Calculated properties

| compound | space group | case | theory | result | lab value |
|---|---|---|---|---|---|
| PbGe$_7$ | P3m1, trigonal | - | optB86b-vdW | V/N 26.0 Å^3/atom | - |
| WGe$_2$ | I4/mmm, tetragonal | (100) in-plane biaxial strain of +1% | PBEsol | unit cell dimension c 8.278 Å; density 12.04 g cm⁻³; average nearest-neighbor distance ⟨d$_{NN}$⟩ 2.691 Å; minimum first-shell distance around W 2.700 Å; distance from W to its farthest first-shell neighbor 2.795 Å; lattice strain Δd/d$_0$ of the (100) planes -0.657 % | WGe2 (β, MoSi2 type, I4/mmm): a = 3.32, c = 8.192 Å (synthesised at high pressure); unstrained WGe2 (MoSi2 type, I4/mmm): density 12.1 g/cm³ (X-ray density, Ge-rich limit of homogeneity range, X-ray powder diffraction) |
| Rb$_2$Pd$_3$Se$_4$ | Fddd, orthorhombic | - | PET-OMAD-S (machine-learned potential) | V/N 26.4 Å^3/atom | - |
| ordered HgS$_{0.2}$Te$_{0.8}$ | R3m, rhombohedral | - | LDA | density 8.077 g cm⁻³; average nearest-neighbor distance ⟨d$_{NN}$⟩ 2.713 Å; lattice parameter a 4.480 Å; unit cell dimension c 54.84 Å; avg. NN distance at the Hg site (4 neighbors) 2.746 Å | - |